Computed values

According to DFT-HSE06, Ca₄CN₄ (P-1, no. 2) has an average volume per atom of 16.0 Å^3/atom.
According to DFT-r2SCAN, VTaC₂ (R-3m, no. 166) has a calculated density of 10.49 g/cm3, a ΔE vs. competing phases of 62 meV/atom and a D(EF) of 0.35 per eV per atom.
Experiment gives CdSiAs2 (I-42d) a formation enthalpy of -74.5 kJ/mol, or -0.193 eV/atom. According to r²SCANh, CdSiAs₂ (Pna2₁, no. 33) has a heat of formation of -0.22 eV atom⁻¹.
According to rev-vdW-DF2, InAsSe3 (Cmc21) has an average volume per atom of 24.9 Å^3/atom.
At the DFT-r2SCAN level, the (001) surface of FeRuGe3 (P-4c2) shows a surface energy γ of 1.55 J m⁻².
At the DFT-r2SCAN level, Ti5AlGeSi8 (P-1) shows an average volume per atom of 14.4 Å^3/atom.
According to r²SCAN+rVV10, ordered Mg₀.₂₅Zn₀.₇₅Se (P-43m, no. 215) has an average volume per atom of 23.3 Å^3/atom.
At the DFT-HSE06 level, TiZr₃Ba₈Se₂S₁₄ (Cmmm, no. 65) shows a calculated band gap Eg of 1.01 eV.
At the DFT-r2SCAN level, SrMgSiO4 (Pnma) shows an average volume per atom of 13.2 Å^3/atom.
Experimentally, W2HfO8 (P213) has a bulk modulus of 69 GPa (α, 298 K). According to DFT-r2SCAN, cubic W₂HfO₈ has a K0 of 103 GPa.
According to DFT-r2SCAN, the (331) surface of NiBe3 (Fm-3m) (no spin) (remark: perhaps lowered by a distortion) has a surface energy γ of 2.33 J m⁻².
At the DFT-r2SCAN level, the (1 0 -2) Mo₈Al₃N₁₆ surface (P2/m, no. 10) shows a surface energy γ of 1.29 J m⁻².